Simulation summary

When the Si self-interstitial in diamond cubic elemental silicon (charge -1, spin 1/2, about C2v symmetry, nucleus: Si with 4 Si at 2.35 to 2.37 Å, 5.25 Å from the atom with the most spin, mean of 4 alike) is calculated with r2SCAN on HSE06 geometries (remark: probably depends on the cell's size; sensitive to the k-mesh; rough, as it's sensitive to the k-mesh; the isotropic part lacks core polarization), the ²⁹Si Fermi contact term is -4.84 MHz and the axial component b of the ²⁹Si hyperfine tensor (A∥ = a + 2b) is -1.55 MHz.